Calculations on interstitial Cu at the Σ13 (510)[001] symmetric tilt grain boundary in diamond-cubic Si (charge 0, one solute atom per 1.51 nm²) with DFT (PBEsol) (remark: not checked against measurements; a carrier is delocalized, so it depends on the cell's size) yield an energy change on moving the solute from an interstitial site in bulk Si to the most stable segregation site of -0.41 eV.